crystal  case  functional  net spin magnetization summed over all C sites [electrons]  net spin magnetization summed over all Ca sites [electrons]  net spin magnetization summed over all Si sites [electrons]
4H-SiC  Ca substitutional on Si, 4H polytype, charge state 0, S = 1, at the quasi-cubic Si site, approximately Cs symmetry  DD-PBE0 on HSE06 geometries  1.79  0.14  0.07